BaCu2GaS4 (I-42m, tetragonal)
functional: DFT (PBEsol)
bulk modulus B0: 67 GPa

B5As2Sb3 (Imm2, orthorhombic)
functional: PET-OMat-S (machine-learned potential)
bulk modulus B0: 106 GPa

BaPdO3 (P6322)
functional: DFT (PBEsol)
bulk modulus B0: 92 GPa

TiMo5RuAg (Pmm2, orthorhombic)
functional: PET-MAD-S 1.6 (machine-learned potential)
bulk modulus B0: 187 GPa